First-principles data

Nb2Co (space group I4/mcm), (101) surface, 9.6 Å film by LDA (remark: doubtful: it includes the strain energy of another functional's geometry) => surface energy 2.95 J/m²
SrMgAgAl2 (space group Imm2, #44), neutral Al monovacancy (5-fold site), 25-atom simulation cell by HSE06 => density of states within about 0.4 eV of the Fermi level 0.440 states/eV per atom
Cd5S4Se(100) (space group I-4, #82), 13.9 Å thick film by PBEsol => ionization energy 5.83 eV
Mg7In2 (space group P-31m, #162) by MACE-MPA-0 (machine-learned potential) => shear modulus (Hill average) 12.55 GPa, Young's modulus (Hill average) 33.79 GPa, elastic constant C11 52.64 GPa, elastic constant C12 31.04 GPa, elastic constant C13 24.99 GPa, elastic constant C33 62.19 GPa